Simulation summary

At the r2SCAN+rVV10 level, H2O adsorbed on a full inhibitor layer of butylphosphonic acid (bound by BuPO3H2 → PC4H10O3* + ½ H2; 5.7 per nm²) on clean (0001) facet of Ru (1.57 nm² supercell) (remark: includes a rearrangement of the surface) shows a shortest distance from the molecule's O to the surface's Ru of 2.19 Å, a shortest distance from the molecule's O to the surface's H of 1.51 Å, a shortest distance from the molecule's H to the surface's O of 1.52 Å, an elongation of the molecule's most stretched O-H bond on adsorption of 6 % and a net Bader charge of the adsorbed molecule of 0.05 e.